compound & system & theory & remark & ΔE_ads relative to the clean surface (positive = weaker adsorption) [eV] \\
\hline
SiH₂Cl₂ on the Si-terminated (110) surface of Mo₃Si precovered with 8.9 Cl/nm² & 1.35 nm² of surface per periodic cell & rev-vdW-DF2 & this method missed its lab check on clean surfaces; it may split as it lands; an adsorbed state may be short-lived; it binds differently on the clean surface & 1.29 \\
OH adsorbed on Rh(111) precovered with 1.3 hfac per nm² & 1.57 nm² cell, hfac: hexafluoroacetylacetonate & RPBE//rev-vdW-DF2 & the same calculation in rev-vdW-DF2 missed its lab check on clean surfaces; the clean surface's cell may differ in width & -0.12 \\
BH3 adsorbed on Mo(110) precovered with 10.7 O per nm² & 1.12 nm² cell & r2SCAN+rVV10//rev-vdW-DF2 & the same calculation in rev-vdW-DF2 missed its lab check on clean surfaces; the layer rearranges into a higher form than its reference, and a lower one may exist; the layer has a lower arrangement that the search missed & 0.77 \\
SiH3CH3 adsorbed on Ru/Si-terminated CsCl-type RuSi(110) precovered with 8.2 CH3 per nm² & 0.97 nm² of surface per periodic cell & RPBE//rev-vdW-DF2 & the same calculation in rev-vdW-DF2 missed its lab check on clean surfaces; the surface itself rearranges; the layer rearranges into a higher form than its reference, and a lower one may exist; it may split as it lands & 1.82 \\
Ru(CH2CHCH2)2(cod) adsorbed on Ru(0001) precovered with 1.9 CH2CHCH2 per nm² & 1.59 nm² cell, cod: 1,5-cyclooctadiene & rev-vdW-DF2 & this method missed its lab check on clean surfaces; it may split as it lands & 0.19 \\
N₂ adsorbed on the MeCp-precovered Ir(111) surface (1.9 MeCp/nm²) & 1.61 nm² of surface per periodic cell & RPBE//rev-vdW-DF2 & the same calculation in rev-vdW-DF2 missed its lab check on clean surfaces; the clean surface's cell may differ in width & 0.13 \\
CH3 adsorbed on Al-terminated θ-CuAl2(001) precovered with 1.1 iPr-amd per nm² & 1.83 nm² cell, iPr-amd: N,N'-diisopropylacetamidinate & rev-vdW-DF2 & this method missed its lab check on clean surfaces; the clean surface's cell may differ in width & -0.06 \\
Si₂Cl₆ on silicon-terminated tetragonal MoSi₂(112) with a pre-existing (CH₃)₃CN coverage of 2.4 per nm² & 1.65 nm² of surface per periodic cell & optB88-vdW//rev-vdW-DF2 & the same calculation in rev-vdW-DF2 missed its lab check on clean surfaces; the clean surface's cell may differ in width & 0.00 \\
Si₃H₈ on Si-terminated TaSi₂(101̄2) with a preadsorbed CH₃ density of 7.9 × 10¹⁴ cm⁻² & 1.53 nm² of surface per periodic cell & r2SCAN+rVV10//rev-vdW-DF2 & the same calculation in rev-vdW-DF2 missed its lab check on clean surfaces; the surface itself rearranges; the layer rearranges into a lower form than its reference; an adsorbed state may be short-lived; it may split as it lands; the layer has a lower arrangement that the search missed; the clean surface was searched harder than the layer; it binds differently on the clean surface & 0.83 \\
NbCl₅ on Si-precovered (13.7 nm⁻²), Si-terminated NbSi₂(101̄2) & 1.53 nm² of surface per periodic cell & r2SCAN+rVV10//rev-vdW-DF2 & the same calculation in rev-vdW-DF2 missed its lab check on clean surfaces; a ligand has nearly left the adsorbed molecule; it may split as it lands; the layer has a lower arrangement that the search missed; the clean surface was searched harder than the layer & 0.95 \\
AlI₃* on Al/Sc-terminated Al₃Sc(111) bearing 2.5 pre-adsorbed N,N′-dimethylacetamidinate (Me-amd) ligands per nm² & 2.03 nm² cell, Me-amd: N,N'-dimethylacetamidinate & rev-vdW-DF2 & this method missed its lab check on clean surfaces; an adsorbed state may be short-lived; it may split as it lands; the clean surface's cell may differ in width & 0.48 \\
Co(tmeda)Cl2 adsorbed on Co/Si-terminated CoSi(100) precovered with 20.5 Co per nm² & 1.56 nm² cell, tmeda: tetramethylethylenediamine & rev-vdW-DF2 & this method missed its lab check on clean surfaces; an adsorbed state may be short-lived; it may split as it lands; the clean surface was searched harder than the layer; it binds differently on the clean surface & 0.48 \\
CoCl on Al/Co-terminated CoAl(110) in the presence of preadsorbed hydrogen (6.6 × 10¹⁴ atoms/cm²) & 0.91 nm² of surface per periodic cell & r2SCAN+rVV10//rev-vdW-DF2 & the same calculation in rev-vdW-DF2 missed its lab check on clean surfaces; the energy of spin polarization is rev-vdW-DF2's; the program warned about an electronic state; the slab's lower magnetic state isn't used & 0.12 \\